DFT results

a-InGaZnO4 at a low density of 4.75 g/cm³, Zn atom (bonded to 3 O; 2.38 Å from the defect) at interstitial H (charge +1; as a hydroxyl; nearest metals Zn at 2.4 Å, Ga at 2.5 Å, Zn at 2.7 Å, Zn at 3.3 Å and Zn at 3.3 Å)
functional: HSE06 on r2SCAN geometries
remark: such values missed their lab check; a learned potential made the glass; includes a lasting rearrangement of the glass
electric quadrupole interaction constant C_Q(⁶⁷Zn): 46.0 MHz

amorphous oxide with a metal composition of In:Ga:Zn = 3:1:1, Zn atom (bonded to 3 O; to 4 O without the defect; 2.67 Å from the defect) at an O vacancy holding two H (charge +2; as one H on metal and a hydroxyl; the missing O was bonded to 2 In and 2 Zn; nearest metals In at 2.0 Å, Zn at 2.2 Å, In at 2.4 Å, Zn at 2.7 Å and Zn at 3.1 Å)
functional: LAK on r2SCAN geometries
remark: such values missed their lab check; a learned potential made the glass
electric quadrupole interaction constant C_Q(⁶⁷Zn): 51.9 MHz

amorphous oxide with a metal composition of In:Ga:Zn = 1:3:6, Zn atom (bonded to 4 O; 3.68 Å from the defect) (the higher in coupling of 2 such) at an O vacancy holding one H (charge -1; as H on metal; the missing O was bonded to 1 Ga and 3 Zn; nearest metals Zn at 1.4 Å, Zn at 1.4 Å, Zn at 1.6 Å, Zn at 3.4 Å and Zn at 3.4 Å)
functional: r²SCAN
remark: such values missed their lab check; a learned potential made the glass; metals trap two of the electrons, and in HSE06 such forms are almost never as stable as charge +1
electric quadrupole interaction constant C_Q(⁶⁷Zn): 33.1 MHz
electric-field-gradient (EFG) asymmetry η: 0.40

amorphous In-Zn mixed oxide with a molar In-to-Zn ratio of 1:5, Zn atom (bonded to 4 O; 2.57 Å from the defect) at interstitial H (charge +1; as a hydroxyl; nearest metals Zn at 2.4 Å, Zn at 2.4 Å, Zn at 2.6 Å, Zn at 2.7 Å and Zn at 2.7 Å)
functional: LAK on r2SCAN geometries
remark: such values missed their lab check; a learned potential made the glass
electric quadrupole interaction constant C_Q(⁶⁷Zn): -16.1 MHz

amorphous In-Zn mixed oxide with a molar In-to-Zn ratio of 1:3, Zn atom (bonded to 4 O; 2.81 Å from the defect) at an O vacancy holding two H (charge +2; as one H on metal and a hydroxyl; the missing O was bonded to 2 In and 2 Zn; nearest metals Zn at 1.8 Å, Zn at 2.3 Å, In at 2.5 Å, In at 2.6 Å and Zn at 2.8 Å)
functional: HSE06 on r2SCAN geometries
remark: such values missed their lab check; a learned potential made the glass
electric quadrupole interaction constant C_Q(⁶⁷Zn): 19.9 MHz